Computed values

* RbBaBi (Pnma): HSE06 theoretical least direct gap 1.12 eV, density 4.95 g/cm³, energy above competing phases -44 meV/atom